| Compound | Space group | System | Theory | Remark | Result | expt. |
|---|---|---|---|---|---|---|
| FeCo₆Pt₇ | No. 12 | (001) in-plane biaxial strain of +3%, no out-of-plane cell relaxation | DFT (PBEsol) | - | N(E) within ~0.4 eV of EF 1.167 states/eV per atom; spin polarisation in the vicinity of the Fermi level -60.11 %; max. atomic spin moment ms 3.033 Bohr magnetons; avg. in-plane stress (+ = tension) 14.12 GPa | - |
| Cr₄Al₁₁ | No. 2 | - | DFT (PBEsol) | - | N(E) within ~0.4 eV of EF 0.573 states/eV per atom; spin polarisation in the vicinity of the Fermi level -14.95 %; max. atomic spin moment ms 1.451 Bohr magnetons | - |
| In₅GaN₅As | No. 8 | (001) in-plane biaxial strain of +2%, no out-of-plane cell relaxation | DFT (r2SCAN) | - | N(E) within ~0.4 eV of EF 0.062 states/eV per atom; strain-induced change in total energy 10.29 meV per atom; avg. in-plane stress (+ = tension) 4.961 GPa | - |
| HfNbS4 | P-3m1 | on the lattice of HfNbSe4 | rVV10 | - | N(E) within ~0.4 eV of EF 0.419 states/eV per atom | - |
| C₆Cl₂Sb₂S₄ | No. 14 | - | r2SCAN+D3(BJ)-ATM | - | N(E) within ~0.4 eV of EF 0.069 states/eV per atom | - |
| TaMo₃Se₈ | No. 187 | under biaxial strain of -1.6% in the (0001) plane | LDA+SOC | - | N(E) within ~0.4 eV of EF 0.217 states/eV per atom | - |
| ordered CdS₀.₄Se₀.₄Te₀.₂ | No. 1 | 47% unlike-species pairs, Cm ordering | hybrid DFT (HSE06) | - | N(E) within ~0.4 eV of EF 0.056 states/eV per atom | - |
| CoRu₂Ni₃Si₆ | No. 99 | - | DFT (r2SCAN) | - | N(E) within ~0.4 eV of EF 0.412 states/eV per atom | - |
| orthorhombic dichromium boride | - | uniaxial ε_[100] = +4.5%, ε⊥ = 0 | DFT (r2SCAN) | doubtful: the average over energy may be far from the value at the Fermi level itself, and can even change the other way | N(E) within ~0.4 eV of EF 0.781 states/eV per atom | - |
| Na₃In₃Ga₂N₆ | No. 174 | - | revTPSS | - | N(E) within ~0.4 eV of EF 0.469 states/eV per atom | - |
| La₆LuSe₈ | No. 225 | - | hybrid DFT (HSE06) | - | N(E) within ~0.4 eV of EF 0.370 states/eV per atom; G_VRH 35.75 GPa; modulus of elasticity (Hill average) 90.48 GPa; elastic modulus C11 156.9 GPa; elastic modulus C12 18.05 GPa; elastic modulus C44 22.15 GPa | - |
| KUCuS₃ | No. 63 | +1.5% [001] uniaxial strain | BEEF-vdW | - | N(E) within ~0.4 eV of EF 0.639 states/eV per atom; spin polarisation in the vicinity of the Fermi level 99.68 %; max. atomic spin moment ms 2.065 Bohr magnetons | - |
| WMo₂TiSe₈ | No. 156 | - | r2SCAN+D3(BJ) | - | N(E) within ~0.4 eV of EF 0.151 states/eV per atom | - |
| Cu3SbSe4 | Pc | - | SCAN+rVV10 | - | N(E) within ~0.4 eV of EF 0.515 states/eV per atom | - |
| L10 NiFe | No. 123 | -1.5% [100] uniaxial strain | DFT (PBEsol) | not the ground state | N(E) within ~0.4 eV of EF 1.247 states/eV per atom; max. atomic spin moment ms 2.300 Bohr magnetons; strain-induced change in total energy 2.166 meV per atom; stress along the uniaxial loading direction (positive for tension) -4.598 GPa | unstrained Fe0.5Ni0.5 (alloy, Fm-3m): ordered moment = 2.6 μB (for Fe, neutron diffraction and magnetometry) |
| BaAg₂CuF₈ | No. 82 | at 10 GPa | DFT (PBEsol) | - | N(E) within ~0.4 eV of EF 0.286 states/eV per atom; spin polarisation in the vicinity of the Fermi level 27.71 %; max. atomic spin moment ms 0.514 Bohr magnetons | - |